Computed values

DFT (r2SCAN) predicts that Ag$_{3}$VS$_{3}$Se [R3m] has a strong-absorption onset (α = 10 μm⁻¹) of 1.579 eV, a reflectivity at 589 nm of 23.46 %, an index of refraction n for 589 nm light of 2.717, an imaginary part of the refractive index at 589 nm of 0.619, an index of refraction n for 193 nm light of 1.990 and an imaginary part of the refractive index at 193 nm of 1.154.
DFT (LDA) predicts that a Hf$_{2}$TiNi$_{2}$(001) slab [Immm] (film thickness 8.4 Å) has a density of electronic states g(E) within roughly 0.2 eV on either side of the Fermi level of 1.426 states/eV per atom.
HISS predicts that Mg$_{2}$Zn$_{2}$Se$_{3}$Te [Cm] has a calculated VBM–CBM gap of 2.79 eV.
DFT (r2SCAN) predicts that a neutral Al vacancy (8-fold site) in HfTiCo2Cu2Al2 [P-4m2] (32-atom cell) has an average outward breathing displacement of the defect's nearest neighbours of -0.020 angstrom and a largest atomic shift in the host crystal of 0.054 angstrom.
r²SCAN+SOC predicts that a SrLaAu$_{3}$(001) slab [Cmcm] (film thickness 9.1 Å) has a work function φ of 3.17 eV.
DFT (r2SCAN) predicts that Ta$_{5}$VRhNi [Pmm2] has a mass per unit volume of 14.46 g/cc, a nearest-neighbor distance averaged over all atoms of 2.582 angstrom, an a-axis length of 5.064 angstrom, a b-axis length of 5.080 angstrom, a c lattice constant of 4.988 angstrom and an average nearest-neighbor distance around V (CN = 14) of 2.930 angstrom.
r²SCAN-L predicts that neutral interstitial Ge in Y$_{2}$Ni$_{4}$SnGe$_{3}$ [P$\bar{4}$m2] (30-atom cell, μ$_{i}$ = μ$_{i}$(pure element)) (remark: doubtful: it includes the strain energy of another functional's geometry) has an E$_{form}$ of 2.36 eV.
DFT (r2SCAN) predicts that CaRuO$_{3}$ [Pnma] has a calculated VBM–CBM gap of 0.00 eV. In the lab, CaRuO3 (Pnma) shows a band gap of 0 eV (a metal, no gap).
r²SCAN+SOC gives Hf at the Sc position (8-fold site) in Sc$_{4}$PtZn$_{2}$Ga [R$\bar{3}$m] (site fraction 1/16) a density of electronic states g(E) within roughly 0.4 eV on either side of the Fermi level of 0.499 states/eV per atom.
SevenNet-0 (machine-learned potential) gives O at the Se position (site 2 of 3) in wurtz-stannite Cu$_{2}$CdSiSe$_{4}$ (site fraction 1/16) a ΔE$_{sub}$ of -1.53 eV.
DFT-PBEsol predicts that the (100) surface of BaNi2Ga2 [I4/mmm] (8.3 Å film) has a specific surface energy of 0.94 J/m^2.
hybrid DFT (HSE06) gives a neutral vacancy on the In sublattice (site 3 of 3) in In$_{3}$AlN$_{3}$As [Pm] (32-atom cell, μ$_{i}$ = μ$_{i}$(pure element)) (remark: doubtful: it includes the strain energy of another functional's geometry) an E$_{form}$ of 1.97 eV.
r²SCAN+rVV10 predicts that As substituting for Se (site 4 of 6) in Cd5HgSe6 [Cm] (1 in 18) (remark: doubtful: it includes the strain energy of another functional's geometry) has a ΔE$_{sub}$ of 2.21 eV.
DFT (r2SCAN) predicts that Al at the In position (site 1 of 2) in CdIn$_{2}$SeTe$_{3}$ [P1] (site fraction 1/10) has an a-axis length of 6.230 angstrom, a b-axis length of 6.257 angstrom, a c lattice constant of 7.533 angstrom, a ⟨d$_{NN}$⟩ (dopant site, 4-fold coordination) of 2.586 angstrom and a relative change in mean atomic volume of -1.162 %.
hybrid DFT (HSE06) predicts that AgAu$_{3}$O$_{6}$ [P1] has a mass per unit volume of 10.01 g/cc, a nearest-neighbor distance averaged over all atoms of 1.965 angstrom, an a-axis length of 3.919 angstrom, a b-axis length of 5.573 angstrom, a c lattice constant of 6.694 angstrom and an average nearest-neighbor distance around Ag (CN = 4) of 2.029 angstrom.
PET-OMAD-S (machine-learned potential) predicts that Sc$_{2}$HfZn$_{6}$ [P6/mmm] has a ΔH$_{f}$ of -0.34 eV atom⁻¹.
MS2 predicts that neutral H at an interstitial site in Cd$_{6}$SnO$_{8}$ [Fm$\bar{3}$m] (30-atom cell, μ$_{i}$ = μ$_{i}$(pure element)) (remark: doubtful: it includes the strain energy of another functional's geometry) has an E$_{form}$ of 0.20 eV.
r²SCAN+SOC gives a neutral vacancy on the La sublattice in LaYGa$_{2}$ [P4/mmm] (32-site supercell) a density of electronic states g(E) within roughly 0.4 eV on either side of the Fermi level of 0.538 states/eV per atom.
r²SCAN+SOC gives the (100) surface of RhPt5 [Cmmm] (9.7 Å film) a specific surface energy of 2.15 J/m^2.
N12 gives a Ti$_{2}$Nb$_{2}$CN$_{3}$(110) slab [P4mm] (film thickness 8.7 Å) a work function φ of 2.91 eV.
GW (G₀W₀@r²SCAN) gives Hg at the Zn position (site 2 of 7) in MgZn$_{7}$S$_{4}$Se$_{4}$ [P1] (site fraction 1/14) a calculated widest gap in the density of states around E$_{F}$ of 2.699 eV and a calculated energy separation between the highest filled and lowest empty states of 2.699 eV.
r²SCAN+D3(BJ)-ATM gives Zr$_{2}$Sn [P6$_{3}$/mmc] a mean atomic volume of 21.8 Å³/atom.
hybrid DFT (HSE06) predicts that RuAl6Si2 [P31m] has a density of electronic states g(E) within roughly 0.4 eV on either side of the Fermi level of 0.239 states/eV per atom.
hybrid DFT (HSE06) gives a neutral vacancy on the N sublattice (site 1 of 2) in CaLaN$_{4}$ [C2] (24-site supercell) a density of electronic states g(E) within roughly 0.4 eV on either side of the Fermi level of 0.318 states/eV per atom.